compound; symmetry; case; theory; remark; result
orthorhombic SrThBr6; Pmma; vacancy on the bromine sublattice, Wyck. 2f, x/a = 0.25, y/b = 0.5, z/c = 0.05; r2SCAN+rVV10 with HSE06 band edges; further charges may be stable; "number of unpaired electrons (q = +1) 0.00; number of unpaired electrons (q = 0) 1"
chalcopyrite copper indium telluride; -; vacancy on the copper sublattice; r2SCAN+rVV10 with HSE06 band edges; -; "(−1/0) defect level above the top of the valence band 0.04 eV; (−1/0) defect level below the bottom of the conduction band 0.98 eV"
kesterite Ag2ZnGeS4; I-4; Zn on Ag's site, site 2a at 0 0 0; DFT-HSE06; further charges may be stable; "(0/+1) defect level above the top of the valence band 2.13 eV; (0/+1) defect level below the bottom of the conduction band 0.03 eV"
tetragonal ordered Hg0.5Zn0.5Te; P-4m2; lanthanum substitutional on mercury, at the allowed chemical potentials that minimize its formation energy; r2SCAN+rVV10 with HSE06 band edges; -; "formation energy (charge +1, Fermi level at VBM) 1.17 eV; formation energy (charge 0, Fermi level at VBM) 2.13 eV; formation energy (charge -1, Fermi level at VBM) 3.42 eV"
monoclinic zirconia; -; calcium substitutional on zirconium adjacent to a titanium substitutional on zirconium; DFT-HSE06; -; "magnetic moment (q = -2) 0 Bohr magnetons; magnetic moment (q = -3) 1 Bohr magnetons"
triclinic La3Mo4O16F; P-1; vacancy on the oxygen sublattice, Wyck. 2i, x/a = 0.45, y/b = 0.83, z/c = 0.0; DFT-HSE06; further charges may be stable; "(+1/+2) defect level above the top of the valence band 3.45 eV; (+1/+2) defect level below the bottom of the conduction band 1.64 eV; (0/+1) defect level above the top of the valence band 3.73 eV; (0/+1) defect level below the bottom of the conduction band 1.36 eV"
tetragonal spinel copper chromite(110) surface; -; terminated by a half layer of Cu, with 2 O beneath; DFT-r2SCAN; -; outward relaxation of surface Cu atoms relative to the slab center -0.72 Å
diamond cubic Si; Fd-3m; -; r2SCAN with HSE06 band edges; -; "p-type pinning energy E_pin(p) − E_VBM -1.36 eV; depth of the n-type pinning level below EC -1.27 eV"
SnPO3F; P21/c; neutral O vacancy, site 4e at 0.21 0.73 0.71, O-rich; r2SCAN+rVV10; -; formation energy 4.3 eV
rutile titanium dioxide; P42/mnm; gold interstitial migration, q=+1; DFT-HSE06; -; migration energy (Em) parallel to [0 0 1] 0.74 eV
hexagonal K2HfH6; P-62m; strontium substitutional on potassium, chemical potentials set by the host's decomposition products; r2SCAN with HSE06 band edges; further charges may be stable; formation energy (charge +1, Fermi level at VBM) -3.04 eV
monoclinic hafnium oxide; -; carbon substitutional on oxygen adjacent to a zirconium substitutional on hafnium; DFT-HSE06; "C_O–Zr_Hf(+6) has rearranged away from the named sites; C_O–Zr_Hf(+6) may not be converged"; "metastable (+5/+6) defect level above the top of the valence band 2.69 eV; metastable (+5/+6) defect level below the bottom of the conduction band 3.00 eV"
Ba3SnTeS4; Cmcm; F on Te's site, in the growth that favours it most; r2SCAN+rVV10 with HSE06 band edges; -; "formation energy (charge +1, Fermi level at VBM) 0.17 eV; formation energy (charge -1, Fermi level at VBM) 2.98 eV"
cubic TaMnRuRh(100) surface; F-43m; terminated by a half layer of RuRh, with TaMn beneath; DFT-r2SCAN; -; WF 4.0 eV
TaTcS4; Pm; -; r2SCAN+rVV10; -; volume 18 Å3/atom
monoclinic KSnPS4; P21/c; antimony substitutional on tin, at the allowed chemical potentials that minimize its formation energy; r2SCAN with HSE06 band edges; -; "formation energy (charge +1, Fermi level at VBM) -0.76 eV; formation energy (charge 0, Fermi level at VBM) 0.87 eV; formation energy (charge -1, Fermi level at VBM) 2.56 eV"